hexagonal In₂SrAs₂ (P6₃/mmc, No. 194) by r2SCAN+rVV10 => rms thermal displacement of Sr atoms parallel to c at 298 K 0.109 angstrom, rms vibrational amplitude of strontium in a direction perpendicular to c at 298 K 0.097 angstrom, rms thermal displacement of In atoms parallel to c at 298 K 0.100 angstrom, rms vibrational amplitude of indium in a direction perpendicular to c at 298 K 0.105 angstrom, rms thermal displacement of As atoms parallel to c at 298 K 0.104 angstrom, rms vibrational amplitude of arsenic in a direction perpendicular to c at 298 K 0.091 angstrom
orthorhombic Ga₂SeS₂ (Imm2, No. 44) by DFT-r2SCAN => rms displacement of S along the a axis at 298 K 0.093 angstrom, rms displacement of S along the b axis at 298 K 0.107 angstrom, rms thermal displacement of S atoms parallel to c at 298 K 0.099 angstrom
SnInCuS₄ thiospinel (Imma, No. 74) by DFT-r2SCAN => rms displacement of Cu along the a axis at 298 K 0.107 angstrom, rms displacement of Cu along the b axis at 298 K 0.136 angstrom, rms thermal displacement of Cu atoms parallel to c at 298 K 0.119 angstrom, rms displacement of In along the a axis at 298 K 0.101 angstrom, rms displacement of In along the b axis at 298 K 0.091 angstrom, rms thermal displacement of In atoms parallel to c at 298 K 0.100 angstrom
hexagonal PbAl₅Ba₅ (P-6m2, No. 187) by DFT-r2SCAN => rms thermal displacement of Ba atoms parallel to c at 298 K 0.128 angstrom, rms vibrational amplitude of barium in a direction perpendicular to c at 298 K 0.132 angstrom, rms thermal displacement of Al atoms parallel to c at 298 K 0.112 angstrom, rms vibrational amplitude of aluminum in a direction perpendicular to c at 298 K 0.114 angstrom, rms thermal displacement of Pb atoms parallel to c at 298 K 0.144 angstrom, rms vibrational amplitude of lead in a direction perpendicular to c at 298 K 0.137 angstrom
hexagonal AlMgGd₃S₇ (P6₃, No. 173) by DFT-r2SCAN => rms thermal displacement of Gd atoms parallel to c at 298 K 0.091 angstrom, rms vibrational amplitude of gadolinium in a direction perpendicular to c at 298 K 0.090 angstrom, rms thermal displacement of Mg atoms parallel to c at 298 K 0.085 angstrom, rms vibrational amplitude of magnesium in a direction perpendicular to c at 298 K 0.091 angstrom, rms thermal displacement of Al atoms parallel to c at 298 K 0.076 angstrom, rms vibrational amplitude of aluminum in a direction perpendicular to c at 298 K 0.092 angstrom
Sr2NiTeO6 (P21/c) by r2SCAN+U => rms displacement of Sr along the a axis at 298 K 0.081 angstrom, rms displacement of Sr along the b axis at 298 K 0.085 angstrom, rms thermal displacement of Sr atoms parallel to c at 298 K 0.081 angstrom, rms displacement of Ni along the a axis at 298 K 0.067 angstrom, rms displacement of Ni along the b axis at 298 K 0.067 angstrom, rms thermal displacement of Ni atoms parallel to c at 298 K 0.067 angstrom
SmRhO3 (Pnma) by DFT-r2SCAN => rms displacement of Sm along the a axis at 298 K 0.061 angstrom, rms displacement of Sm along the b axis at 298 K 0.069 angstrom, rms thermal displacement of Sm atoms parallel to c at 298 K 0.069 angstrom, rms displacement of Rh along the a axis at 298 K 0.052 angstrom, rms displacement of Rh along the b axis at 298 K 0.054 angstrom, rms thermal displacement of Rh atoms parallel to c at 298 K 0.056 angstrom
rhombohedral ordered Mg₀.₅Zn₀.₅Se₀.₅S₀.₅ (R3m, No. 160) by DFT-r2SCAN => rms thermal displacement of Mg atoms parallel to c at 298 K 0.114 angstrom, rms vibrational amplitude of magnesium in a direction perpendicular to c at 298 K 0.112 angstrom, rms thermal displacement of Zn atoms parallel to c at 298 K 0.113 angstrom, rms vibrational amplitude of zinc in a direction perpendicular to c at 298 K 0.115 angstrom, rms thermal displacement of Se atoms parallel to c at 298 K 0.101 angstrom, rms vibrational amplitude of selenium in a direction perpendicular to c at 298 K 0.100 angstrom